DFT results

r2SCAN on r2SCAN+rVV10 geometries gives HfS$_2$ (P-3m1) with 4.17% Re substitution for Hf (6.2×10²⁰ cm⁻³) (layered bulk, neutral dopants in a periodic supercell, undoped r2SCAN+rVV10 lattice parameters, without SOC) (remark: not checked against measurements) a mean energy of the majority-spin Re d level in the valence band (above the valence band edge) of -0.13 eV, a bottom of the majority-spin Re d level in the valence band (above the valence band edge) of -0.26 eV, a top of the majority-spin Re d level in the valence band (above the valence band edge) of 0.00 eV, a filling of the majority-spin Re d level in the valence band of 100 % and a share on Re of the majority-spin Re d level in the valence band of 42 %.